* LuBiGa2O6 in P4/mmm: GGA-PBEsol formation energy -1.94 eV/atom
* CrPt3Si4 in R3: GGA-PBE (remark: doubtful: it includes the strain energy of another functional's geometry) formation energy -0.38 eV/atom